crystal, space group, method, magnetic moment [μB/atom]
FeIr4 intermetallic, "I4/m, no. 87", DFT (r2SCAN), 0.00
zinc chromium nitride ZnCrN2, "Pna2_1, no. 33", DFT (r2SCAN), 0.50